tetragonal Y2RhAl4Ge2(1 0 0) surface (I4/mmm, no. 139), 8.3 Å thick film; r2SCAN; specific surface energy: 1.39 J m-2
orthorhombic Mg4STe3 (Pmm2, no. 25), neutral magnesium vacancy (V_Mg) (next to 4 Te), relative to the pure elements, supercell of 32 atoms; r²SCAN+D3(BJ)-ATM (remark: doubtful: it includes the strain energy of another functional's geometry); defect formation energy: 4.42 eV
ZrAu2, (100) slab, approx. thickness 7 Å, Cu instead of the outermost Au; HSE12s; theoretical Eg: 0.00 eV
monoclinic Ba2Cu2BiS5(0 1 0) surface (C2/m, no. 12), 4.0 Å thick film; HSE06 (remark: doubtful: it includes the strain energy of another functional's geometry); specific surface energy: 0.35 J m-2
monoclinic Ca2LaYAg2Te6 (C2/m, no. 12); LAK (remark: doubtful: it includes the strain energy of another functional's geometry); E_f: -1.24 eV atom⁻¹
triclinic GaAlAs2 (P1, no. 1), germanium-on-arsenic substitution (Ge_As) (site 1 of 6), sublattice concentration 1/12; AM05; theoretical largest spacing between adjacent energy levels near the Fermi level: 0.761 eV; theoretical HOMO-LUMO energy gap ΔEHL: 0.000 eV
hexagonal LiBaP (P-6m2, no. 187), lanthanum-on-barium substitution (La_Ba), sublattice concentration 1/8; optB88-vdW (remark: doubtful: it includes the strain energy of another functional's geometry); substitutional energy: 0.18 eV
Ba4Bi2S (C2/m); PBEsol; Debye temperature ΘD from the average sound velocity: 152.9 K
Sr2MnGe2O7 (P-421m), neutral O vacancy (site 1 of 3), 48-atom cell, from the pure elements; r2SCAN; defect formation energy: 3.67 eV
rhombohedral Y2LuAlO6 (R-3, no. 148), hafnium-on-yttrium substitution (Hf_Y), sublattice concentration 1/8; PBEsol; total magnetic moment per cell: 1 μ_B; largest local magnetic moment (spin contribution): 0.135 μ_B
orthorhombic InAlBP3 (Imm2, no. 44); TASK; directional harmonic mean hole mass ⟨1/mh*⟩⁻¹: 0.280 m_0
orthorhombic Sc3MnC3 (Cmcm, no. 63); HSE06; mean density of states in a window of roughly ±0.4 eV centred on EF: 0.396 states/eV per atom